orthorhombic C2V3 (space group Cmcm, No. 63) by SevenNet-0 (machine-learned potential) -> lowest optical phonon frequency at Γ (imaginary shown as negative) 78.46 1/cm
orthorhombic CuLuO3 (space group Pbcm, No. 57) by MACE-MPA-0 (machine-learned potential) -> lowest optical phonon frequency at Γ (imaginary shown as negative) 58.97 1/cm
orthorhombic Bi2CaSr2 (space group Cmc2_1, No. 36) by SevenNet-0 (machine-learned potential) (remark: without LO-TO splitting) -> highest phonon wavenumber at q = 0 (without LO–TO splitting) 160 1/cm
trigonal BaBiO6Sb (space group P312, No. 149), lattice parameters set to BaBiAsO6 values by GGA-PBEsol -> calculated lowest direct bandgap 2.408 eV